First-principles data

Li3SbS4 (I-42m), temperature: 300, doping: 19 by r2SCAN meta-GGA => N_v*K* (p-type, 10¹⁹ cm⁻³, 300 K) 8.4, p-type PF_max (300 K, τ = 10 fs) 43.0 μW/(cm K²), best-axis power factor S²σ at optimal hole doping at 300 K for a relaxation time of 10 fs 49.3 μW/(cm K²), peak σS² along the most favourable axis relative to σS² along the least favourable axis at equal p-type doping (300 K) 1.2